Simulation summary

[DFT (PBE)] FeNiO2 [P4/mmm]: softest optical mode frequency at q = 0 (negative if unstable) = 55.58 cm⁻¹
[Stillinger-Weber (force field)] CdZnSeTe [P3m1], -3% uniaxial strain along [1-100]: softest optical mode frequency at q = 0 (negative if unstable) = 68.21 cm⁻¹
[PET-MAD-S 1.6+D3(BJ) (machine-learned potential)] Hf2SnO6 [P-3m1], at 7.5 GPa: softest optical mode frequency at q = 0 (negative if unstable) = 91.71 cm⁻¹
[AM05] wurtzite SiC, +2.4% (10-10) biaxial strain: softest optical mode frequency at q = 0 (negative if unstable) = 251.8 cm⁻¹
[PBE+D3(BJ)] Ga2SeS [P-6m2], -1% (0001) biaxial strain: softest optical mode frequency at q = 0 (negative if unstable) = 22.32 cm⁻¹
[DFT-LDA] CaF2-type CoSi2: softest optical mode frequency at q = 0 (negative if unstable) = 342.2 cm⁻¹
[DFT (PBE)] AgAl3 [P4/mmm]: softest optical mode frequency at q = 0 (negative if unstable) = 65.48 cm⁻¹
[rigid-ion Morse (force field)] MgZn3GeO6 [R3m]: softest optical mode frequency at q = 0 (negative if unstable) = 60.26 cm⁻¹